Simulation summary

V3Fe3Co2 in P-4m2 (ε_biax = +1% in the (001) plane, all other strains zero) was studied in LDA, where its net magnetization equals 0.97 μB per atom.
Au2AgSn in P-6m2 (ε_biax = +2% in the (0001) plane, all other strains zero) was studied in LDA, where its mean NN distance equals 2.754 Å, its distance from tin to the closest atom in its first coordination shell equals 2.819 Å and its maximum distance from Sn to its first-shell neighbors equals 2.819 Å.
Within revTPSS, Pb5Si3C4 in Pm is found to have a density of states N(E) averaged over approximately E_F ± 0.4 eV of 0.285 states/eV per atom.
Within PET-OMat-S (machine-learned potential), lithium aluminum disulfide (LiAlS2) in P3m1 (biaxially strained by +3% in the (0001) plane) (remark: without LO-TO splitting) is found to have a highest Γ-point phonon frequency of 536 cm⁻¹.
aluminum arsenide (AlAs) was studied in r²SCAN, where its one-third of the trace of the high-frequency dielectric tensor equals 8.208, its directionally averaged long-wavelength refractive index equals 2.865 and its optical birefringence (extraordinary minus ordinary) equals 0.000. Experiment gives it an electronic permittivity of 8.16 (sphalerite, extrapolated to high frequency) and a refractive index of 3.1 (at 676.6 nm).
MgLu2O4 in I4/mmm was studied in HSE06@PBE, where its computed direct band gap equals 5.063 eV.
TmCo2Ge3 in Pbcm was studied in GGA-PBE, where its ΔH_f equals -0.47 eV/atom.
Within GGA-PBEsol, B1 tin carbide is found to have an incompressibility of 151 GPa.
Tl3GeF7 in P4/mbm (biaxially strained by -1.6% in the (001) plane) was studied in r²SCAN, where its atomic volume equals 16.8 A^3/atom.
YIn2AlN4 in Pmm2 was studied in PET-OMat-S (machine-learned potential), where its atomic volume equals 12.5 A^3/atom.
HfTaCN in R3m was studied in SCAN, where its density of states N(E) averaged over approximately E_F ± 0.2 eV equals 0.287 states/eV per atom and its ⟨v_F⟩ equals 7.812 10⁵ m/s.
Within r²SCAN, Li2InSn in Fm-3m (under 8 GPa) (remark: doubtful) is found to have a ⟨v_F⟩ of 12.68 10⁵ m/s.